DFT results

formula, case, functional, N↑ − N↓ summed over all C atoms [electrons], N↑ − N↓ summed over all P atoms [electrons], N↑ − N↓ summed over all Si atoms [electrons]
4H-CSi, "vacancy-P pair (V_Si–P_Si), 4H polytype, charge -2, spin 1/2, on the hexagonal site of Si and the quasi-cubic site of Si, about C1 symmetry", HSE, 0.96, 0.00, 0.04